KTlTe5 (space group Cm) by r2SCAN+rVV10 -> nearest neighbours (Te–Te) 2.81 Å, nearest neighbours (Tl–Te) 3.45 Å, nearest neighbours (K–Te) 3.57 Å
MgIn6Bi2 (space group C2/c) by r2SCAN+rVV10 -> mean Bader basin volume (Mg) 9.0 Å³, mean Bader basin volume (In) 26.9 Å³, mean Bader basin volume (Bi) 37.0 Å³
MnHfTiO6 (space group P42nm) by r2SCAN+U -> net magnetic moment 0.0 μB/atom
Cs3Pb2F9 (space group P-3m1) by DFT-HSE06 -> calculated band gap with spin-orbit coupling 0.00 eV
VRu (space group Pmma) by DFT-r2SCAN -> resistivity times mean free path along worst axis 43.3 ×10⁻¹⁶ Ω m²
Zr2V3Co (space group R-3m) by DFT-r2SCAN -> permittivity at 633 nm (ε1) -6.9, permittivity at 633 nm (ε2) 28
La3GdZr4O14 (space group R-3m) by DFT-HSE06 -> calculated least direct gap 5.35 eV
Lu2NiTiO6 (space group R-3) by r2SCAN+U -> mean electron effective mass 5.20 m_e
Ca3NiIn3Sn2 (space group P-62m) by DFT-r2SCAN (remark: metallic, and in good metals electrons carry most of the heat) -> bulk over shear modulus 1.48, longitudinal sound speed 4.24 km/s, transverse sound speed 2.53 km/s, mean sound speed 2.80 km/s, Debye temperature 286 K, minimum lattice thermal conductivity 0.61 W/(m K)
SrIrAl2 (space group R-3m) by DFT-r2SCAN -> colour CIELAB (L*) 79, colour CIELAB (a*) 0.00, colour CIELAB (b*) 11, colour CIELAB (C*) 11
TaMoGaC (space group P-6m2) by DFT-r2SCAN -> electrons per atom (filled shells, Ta 5d) 3.9, band centre from the Fermi level (filled shells, Ta 5d) -3.83 eV, electrons per atom (filled shells, Mo 4d) 5.1, band centre from the Fermi level (filled shells, Mo 4d) -3.56 eV, electrons per atom (filled shells, Ga 4s) 1.1, band centre from the Fermi level (filled shells, Ga 4s) -6.91 eV
Ag9ZnAl2 (space group P4/mmm) by DFT-r2SCAN -> mean Bader basin volume (Ag) 17.9 Å³, mean Bader basin volume (Zn) 13.9 Å³, mean Bader basin volume (Al) 11.9 Å³